Calculated properties

[HSE06 hybrid DFT] Mg10GdY (C2/m): density of states within about 0.4 eV of the Fermi energy = 0.457 states/eV per atom, spin polarization near the Fermi level = -1.32 %, highest zone-center phonon frequency of the computed cell = 247.2 cm-1, largest atomic spin magnetic moment = 7.566 μB